- slab model of the tetragonal Hf0.5Zr0.5O2 (001) surface (P42/nmc, free-standing, 6 cation layers), indexed with a = 3.6 Å, b = 3.6 Å, c = 5.2 Å, alternating Hf/Zr layers, no adsorbates: PBEsol on r2SCAN+rVV10 geometries (remark: not checked against measurements) E_surf (mean of both faces) 1.40 J m⁻², E − E(bulk monoclinic P21/c) 478.6 meV per cation, E_rel of the parent crystal (reference: bulk monoclinic P21/c) 106.7 meV per cation, size of the vacuum-level shift from one face to the other 0.00 eV
- polar o-phase (Pca21) ZrO2 (101) film with 8 layers of metal ions and vacuum on both sides, c-axis polarization, per 37 Å² cell: 1 extra F⁻ on the positive side, 1 F in place of O on the negative side: LDA on r2SCAN+rVV10 geometries (remark: not checked against measurements) E_surf (mean of both faces, relative to the crystal and free HF and H2O at 0 K) 1.15 J m⁻², energy with respect to the bulk monoclinic (P21/c) phase and isolated HF and H2O molecules at 0 K 373.6 meV per cation, E_rel of the parent crystal (reference: bulk monoclinic P21/c) 40.1 meV per cation, E(modified film + released H2O) − E(bare film + consumed HF), per pair of charges added to the faces -4.028 eV, vacuum level offset ΔE_vac (positive polar face minus negative polar face) -0.65 eV
- m-HfO2 (-101) slab in vacuum (P21/c, 8 cation layers), +1.5% in-plane biaxial strain, unpassivated: one-shot HSE06 on r2SCAN+rVV10 orbitals and geometries (remark: not checked against measurements) E_surf (mean of both faces, relative to the equally strained crystal) 1.43 J m⁻², excess energy over the strain-free bulk monoclinic polymorph (P21/c) 418.3 meV per cation, energy of the bulk counterpart under the same strain above the strain-free bulk P21/c phase 21.1 meV per cation